Calculated properties

Within DFT-HSE06, the Mg_Ga–Mg_Ga pair in beta-Ga2O3 (C2/m, #12) (charge state +1, total spin 3/2, Ga sites with CN = 6 (avg. Ga–O 2.00 Å) and CN = 6 (avg. 2.00 Å), point group ≈ C1) is found to have a summed spin population Σρ(Ga) of -0.05 electrons, a summed spin population Σρ(Mg) of -0.01 electrons and a summed spin population Σρ(O) of 3.06 electrons.
Within PBEsol on HSE06 geometries, Mg on Ga's site next to a vacancy of P in zinc-blende GaP (F-43m) (charge +1, spin 1/2, about C3v symmetry) (remark: this charge is never the stable one) is found to have a summed spin population Σρ(Ga) of 0.61 electrons, a summed spin population Σρ(Mg) of 0.13 electrons and a summed spin population Σρ(P) of 0.26 electrons.